Compound	Method	Remark	Migration barrier of the pair of substitutional Au and a vacancy on Cu sites (along [001]) [eV]	Migration barrier of the pair of substitutional Au and a vacancy on Cu sites (along [1-20]) [eV]	Migration barrier of the Au interstitial or interstitialcy (along [001]) [eV]	Migration barrier of the Au interstitial or interstitialcy (along [1-20]) [eV]
Au diffusion along the Σ5 (210)[001] symmetric tilt grain boundary in fcc Cu	RPBE	the same calculation in r2SCAN missed its lab check	0.81	0.81	1.04	1.22